Computed values

RPBE//rev-vdW-DF2 predicts that the reaction HCOOH* → HCOO* + H* on Ru(10-15) precovered with 1.8 acac per nm² (1.69 nm² cell, acac: acetylacetonate) (remark: the barrier may be far too high, as the path may not begin at the reactant's lowest pose; the clean surface's value is doubtful; the clean surface's cell may differ in width) has a ΔΔE_TS (covered − clean, each vs. gas phase) of 0.08 eV. optB88-vdW//rev-vdW-DF2 predicts that the H₂* → 2H* step on Rh(111) precovered with hexafluoroacetylacetonate (hfac) at 1.9 per nm² (1.57 nm² cell, hfac: hexafluoroacetylacetonate) (remark: the same calculation in rev-vdW-DF2 missed its lab check on clean surfaces' barriers; the clean surface's cell may differ in width) has a ΔΔE_TS (covered − clean, each vs. gas phase) of 0.05 eV. r²SCAN+rVV10//rev-vdW-DF2 gives the reaction Mo(CH2CHCH2)Cp(CO)2* + O* → Mo(CH2CHCH2)Cp(CO)* + CO2* on Mo(110) precovered with 4.6 O per nm² (1.75 nm² cell) (remark: the same calculation in rev-vdW-DF2 missed its lab check on clean surfaces' barriers; the barrier may be too high, as the path starts above the reactants' lowest state; the clean surface's cell may differ in width) a ΔΔE_TS (covered − clean, each vs. gas phase) of 1.26 eV. r²SCAN+rVV10//rev-vdW-DF2 predicts that the CH₃CH₂OH* → CH₃CH₂O* + H* step on an Ir(111) slab with 2.5 Me-amd per nm² already adsorbed (1.61 nm² cell, Me-amd: N,N'-dimethylacetamidinate) (remark: the same calculation in rev-vdW-DF2 missed its lab check on clean surfaces' barriers; it binds differently on the clean surface; the clean surface's cell may differ in width) has a ΔΔE_TS (covered − clean, each vs. gas phase) of -0.03 eV. optB88-vdW//rev-vdW-DF2 gives SiH₄* dissociation to SiH₃* + H* on the Ru/Si termination of CsCl-type RuSi(110), Cl-precovered at 8.2 nm⁻² (A = 0.97 nm²) (remark: the same calculation in rev-vdW-DF2 missed its lab check on clean surfaces' barriers; the layer has a lower arrangement that the search missed; the surface itself rearranges; the layer rearranges into a higher form than its reference, and a lower one may exist; the search may have missed a lower arrangement of the layer) a ΔΔE_TS (covered − clean, each vs. gas phase) of 0.62 eV. RPBE//rev-vdW-DF2 predicts that the reaction (Cp)* → cyclo[CCHCHCHCH]* + H* on Si-terminated NiSi2(111) precovered with 15.6 Si per nm² (1.15 nm² cell) (remark: the barrier may be too high, as the path starts above the reactants' lowest state; the surface itself rearranges) has a ΔΔE_TS (covered − clean, each vs. gas phase) of 0.21 eV. RPBE//rev-vdW-DF2 predicts that the reaction Ni(EtCp)2* → Ni(EtCp)* + (EtCp)* on Al/Ni-terminated NiAl(110) precovered with 4.9 C2H5 per nm² (A = 1.64 nm²) (remark: only an estimate, as no saddle converged; the clean surface's value is doubtful) has a ΔΔE_TS (covered − clean, each vs. gas phase) of 2.01 eV. RPBE//rev-vdW-DF2 gives the reaction SiH₂Cl₂* → SiHCl₂* + H* on Si-terminated CoSi₂(111) precovered with 3.6 CO per nm² (A = 1.12 nm²) (remark: the clean surface's value is doubtful; it binds differently on the clean surface) a ΔΔE_TS (covered − clean, each vs. gas phase) of 0.66 eV. optB88-vdW//rev-vdW-DF2 predicts that Co(CH₂CHCH₂)(CO)₃* dissociation to Co(CO)₃* + CH₂CHCH₂* on Si-precovered CoSi(100) (Co/Si termination, 14.1 Si adatoms nm⁻²) (A = 1.56 nm²) (remark: the same calculation in rev-vdW-DF2 missed its lab check on clean surfaces' barriers; the barrier may be far too high, as the path may not begin at the reactant's lowest pose; the surface itself rearranges; DFT didn't follow the whole path; it binds differently on the clean surface) has a ΔΔE_TS (covered − clean, each vs. gas phase) of 0.89 eV. rev-vdW-DF2 predicts that the reaction TiCpCl3* → Ti(cyclo[CCHCHCHCH])Cl3* + H* on Al-terminated γ-TiAl(110) precovered with 17.5 Al per nm² (A = 1.37 nm²) (remark: this method missed its lab check on clean surfaces' barriers; the barrier may be too low, as DFT didn't follow the whole path; the saddle is mainly another motion than the bond's breaking; it binds differently on the clean surface) has a ΔΔE_TS (covered − clean, each vs. gas phase) of -0.13 eV. optB88-vdW//rev-vdW-DF2 gives the reaction AlH(CH3)2* → Al(CH3)2* + H* on Al-terminated RuAl(100) precovered with 2.5 acac per nm² (1.61 nm² cell, acac: acetylacetonate) (remark: the same calculation in rev-vdW-DF2 missed its lab check on clean surfaces' barriers; the barrier may be too high, as the path starts above the reactants' lowest state; the layer rearranges into a higher form than its reference, and a lower one may exist; the clean surface's cell may differ in width) a ΔΔE_TS (covered − clean, each vs. gas phase) of 0.92 eV. r²SCAN+rVV10//rev-vdW-DF2 predicts that the Si₃H₈* + I* → SiH₃SiH₂SiH₂* + HI* step on Si-terminated Mo₃Si(110) bearing an I precoverage of 5.9 atoms per nm² (A = 1.35 nm²) (remark: the same calculation in rev-vdW-DF2 missed its lab check on clean surfaces' barriers; the layer rearranges into a higher form than its reference, and a lower one may exist; it binds differently on the clean surface) has a ΔΔE_TS (covered − clean, each vs. gas phase) of 4.09 eV.